According to RPBE, a single W adatom on the Mo(110) surface alloy with 25 at.% Au in the outermost layer (remark: the same calculation in r2SCAN+rVV10 missed its lab check on metal adatoms; the adatom is metastable, as it's lower once it enters or rearranges the surface; the added element's arrangement is assumed) has an adatom adsorption energy E_ads (gas-phase atom as zero, negative if bound) of -6.050 eV.